Computed values

Al2O3 [P63/mmc] by hybrid DFT (HSE06) → enthalpy of formation -3.05 eV per atom; vs measured: Al2O3 (phase not stated): formation enthalpy -1676 kJ/mol (298.15 K)
Cu1 Na1 S1 [No. 194] by DFT (r2SCAN) → enthalpy of formation -0.81 eV per atom
Zr2SnS6 [C2/m] by hybrid DFT (HSE06) (remark: doubtful: it includes the strain energy of another functional's geometry) → enthalpy of formation -1.27 eV per atom
Ge1 Si3 Ti2 W2 [No. 6] by hybrid DFT (HSE06) (remark: doubtful: it includes the strain energy of another functional's geometry) → enthalpy of formation -0.22 eV per atom
As4 Ba3 Ca1 P4 [No. 8] by hybrid DFT (HSE06) (remark: doubtful: it includes the strain energy of another functional's geometry) → enthalpy of formation -0.77 eV per atom
Ca1 Sb1 Sr1 [No. 139] by DFT-PBEsol → enthalpy of formation -0.95 eV per atom
S1 Se1 Sr6 Te4 [No. 12] by DFT (r2SCAN) → enthalpy of formation -2.14 eV per atom
MgCu2GeTeSe3 [Cm] by hybrid DFT (HSE06) → enthalpy of formation -0.56 eV per atom
Sc3Au2Pt [P4/mmm] by mBEEF → enthalpy of formation -1.12 eV per atom
As1 Ni5 Si1 [No. 123] by DFT (r2SCAN) → enthalpy of formation -0.34 eV per atom
Ga2 Ni2 Sn1 [No. 164] by hybrid DFT (HSE06) → enthalpy of formation -0.33 eV per atom
Al4 H4 S3 Se1 [No. 1] by HSE06+D3(BJ) → enthalpy of formation -0.64 eV per atom
Ge2 Hf1 Ti3 [No. 42] by DFT-PBEsol → enthalpy of formation -0.63 eV per atom
Hf4O [Pm-3m] by MS-PBEl → enthalpy of formation -1.03 eV per atom
Al1 B4 Mg1 [No. 71] by DFT-PBEsol → enthalpy of formation -0.14 eV per atom
Cs1 Hf2 N3 [No. 164] by DFT (r2SCAN) → enthalpy of formation -1.55 eV per atom
Heusler MgSnNi2 by DFT (LDA) → enthalpy of formation -0.33 eV per atom
SrPdIn [P-6m2] by BLYP → enthalpy of formation -0.69 eV per atom
Sb4 Se3 [No. 166] by rVV10 → enthalpy of formation -0.19 eV per atom
CaTiO3 [R3c] by DFT (r2SCAN) → enthalpy of formation -3.44 eV per atom; vs measured: CaTiO3 (Pnma): formation enthalpy -1660.6 kJ/mol (298 K)
MoPt2 [I4/mmm] by GAM → enthalpy of formation -0.08 eV per atom
WMoRu4Ag2 [Amm2] by DFT (LDA) (remark: doubtful: it includes the strain energy of another functional's geometry) → enthalpy of formation 0.33 eV per atom
Au1 Ni1 Ta1 Ti1 [No. 99] by DFT-PBEsol → enthalpy of formation -0.35 eV per atom
Ba1 Pd2 [No. 191] by PET-OMat-S (machine-learned potential) → enthalpy of formation -0.47 eV per atom